(100) GeN₂OSi surface in P2₁, 9.6-Å-thick slab | DFT-LDA | EA: 4.27 eV
AlIn₄N₆Sc in P3m1 | PET-MAD-S 1.6 (machine-learned potential) | mean atomic volume: 14.5 A^3/atom
MoN₅Ti₄ in C2/m, S atom occupying a N lattice site (SN) (next to 2 Mo and 4 Ti), 1 of 15 replaced | PET-OMAD-S (machine-learned potential) | ΔE_sub: 1.97 eV
Al4N2SbP in Pm | PBE+D3 | electronic density of states near the Fermi level (within about 0.4 eV): 0.128 states/eV per atom